adsorbed HCOOH splitting into adsorbed HCO and OH on Ru(101̄5) predosed with 1.8 PhEt per nm², 1.69 nm² cell, PhEt: ethylbenzene
functional: harmonic transition-state theory on r2SCAN+rVV10//rev-vdW-DF2
remark: the same calculation in rev-vdW-DF2 missed its lab check on clean surfaces' barriers
lg(k_rev/s⁻¹) at 300 °C, site-normalised, unit coverages: 2.5

the reaction CH3CH2I* → CH3CHI* + H* on Rh(111) precovered with 3.0 CH2CHCH2 per nm², 1.01 nm² cell
functional: harmonic transition-state theory on r2SCAN+rVV10//rev-vdW-DF2
remark: the same calculation in rev-vdW-DF2 missed its lab check on clean surfaces' barriers; the layer rearranges into a higher form than its reference, and a lower one may exist; an adsorbed state may be short-lived; the barrier may be too high, as the path starts above the reactants' lowest state; the slab's lower magnetic state isn't used
lg(k_rev/s⁻¹) at 300 °C, site-normalised, unit coverages: 6.4